Computed values

crystal, symmetry, theory, result
spinel CoCr2O4, Fd-3m, r2SCAN+U, average Bader volume of Co 11.2 Å3; average Bader volume of Cr 7.6 Å3; average Bader volume of O 11.6 Å3
TaAgAl2, P4/mmm, r2SCAN, "resistivity × MFP, worst axis 19.8 ×10⁻¹⁶ Ω m²"